Simulation summary

r2SCAN+D4 predicts that Ta4SeS (P4mm) has a formation energy per atom of -0.6 eV/atom.